We ran hybrid DFT (HSE06) on BaGa in #194 and found that its density of states within about 0.4 eV of the Fermi level is 0.822 states/eV per atom.
When In3Te4 in #12 is calculated with r²SCAN+D3(BJ), the density of states within about 0.4 eV of the Fermi level is 0.194 states/eV per atom.
When a Si-for-Cu substitution in distrontium cuprate in #71 (1 out of 5) is calculated with DFT (PBEsol), the density of states within about 0.4 eV of the Fermi level is 0.151 states/eV per atom.
We ran r²SCAN+rVV10 on Ta2MoGa in #123 and found that its density of states within about 0.4 eV of the Fermi level is 0.528 states/eV per atom.